DFT results

We ran r2SCAN+rVV10 on rev-vdW-DF2 geometries on an ordered monolayer of the sulfonic acid C4H10O3S (R-SO3H → RSO3* + ½ H2, R = butyl) on bare Co(0001) (3.17 molecules per nm², 1 per cell) (remark: not checked against measurements; uncertain by about 0.2 μB) and found that its ΔM_spin of the FM slab upon adsorption is 0.5 μB per molecule.